DFT results

At the PBEsol level, orthorhombic MgPtZn in Amm2 shows a B0 of 128 GPa. According to rVV10, monoclinic InAlGa2TeSe3 in Cm (remark: doubtful: the gap is so narrow that the bands may be inverted) has a harmonic average of the effective mass of holes over crystal directions of 0.190 m_0. At the LDA level, Ti3MgC in Pm-3m shows a Poisson's ratio (Hill) of 0.211, a polycrystalline P-wave velocity of 8.431 km s⁻¹, a transverse sound velocity vt of the polycrystalline aggregate of 5.102 km s⁻¹ and a Debye temperature derived from elastic moduli of 686.5 K. At the LAK level, orthorhombic CaPtPb2O6 in Cmmm (remark: doubtful: it includes the strain energy of another functional's geometry) shows a formation energy from the elements of -1.55 eV/atom.